Computed values

formula & space group & system & functional & result \\
\hline
Ti2TaNbSi8 & Cm & neutral vacancy on the Si sublattice (site 2 of 6), relative to the pure elements, supercell of 24 atoms & PBEsol & defect formation energy 0.01 eV \\
(110) thortveitite-type magnesium diarsenate surface & - & film 5.1 angstroms in thickness & HSE06@PBE & theoretical Eg (direct) 5.327 eV \\